Calculated properties

[PBE0-1/3] AcZnPO in R3̄m: calculated widest band gap in the vicinity of the Fermi level = 3.009 eV, calculated energy gap between occupied and unoccupied states = 3.009 eV
[r2SCAN] Fe₄B₃ in C2/c: magnetic moment per atom = 1.14 Bohr magnetons per atom
[LDA] IrRh7 in Fm-3m, Ni substituting for Ir, 1 in 4 (remark: doubtful: it includes the strain energy of another functional's geometry): substitution energy = 0.13 eV
[HSE06] In₃Te in Pnma, (001) facet, d_slab = 12.9 Å (remark: doubtful): density of electronic states g(E) within roughly 0.2 eV on either side of the Fermi level = 0.326 states/eV per atom
[PBEsol] Ni3In in Pm-3m, Ge substituting for In, 25% Ge: density of electronic states g(E) within roughly 0.4 eV on either side of the Fermi level = 1.064 states/eV per atom, spin polarization P close to the Fermi level = -22.66 %, cell spin magnetic moment = 2.141 μB, maximum local spin moment = 0.197 μB
[PBEsol] NaAg₄Cl₅ in I4/mmm, (100) facet, d_slab = 5.8 Å (remark: doubtful: the cells may differ in a second way, such as a distortion that only some of them made, so their differences needn't come from the stated change): E_surf = 0.38 J m⁻²
[rVV10] LiOsCl₆ in C2/m, neutral Cl-on-Li antisite defect, 32 atoms/cell: cell spin magnetic moment = 0.000 μB, maximum local spin moment = 1.589 μB
[HISS] WMoC in P3̄m1, neutral vacant W site, 24 atoms/cell: density of electronic states g(E) within roughly 0.4 eV on either side of the Fermi level = 0.368 states/eV per atom
[vdW-DF-C09] MgTl₂Cl₄ in C2/m, (001) facet, d_slab = 15.1 Å: electron affinity = 2.59 eV
[r2SCAN] FeCo₂Ni in R3m, (112̄0) facet, d_slab = 4.9 Å: magnetic moment per atom = 1.90 Bohr magnetons per atom
[r2SCAN] alpha-titanium monoxide in C2/m: mean interatomic distance between titanium and its 4 nearest neighbouring atoms = 2.077 Å
[LDA] ZrFeGa in P6̄2m (remark: doubtful: it includes the strain energy of another functional's geometry): ΔEf = -0.50 eV per atom